First-principles data

tetragonal hafnium(IV) oxide, Mg(Hf) | DD-RSH-CAM | nearest-neighbor Mg-O distance (charge state +2) 2.00 angstrom | displacement of Mg from the lattice site in charge state +2 0.35 angstrom | nearest-neighbor Mg-O distance (charge state 0) 1.97 angstrom | displacement of Mg from the lattice site in charge state 0 0.32 angstrom | nearest-neighbor Mg-O distance (charge state -2) 2.06 angstrom | displacement of Mg from the lattice site in charge state -2 0.01 angstrom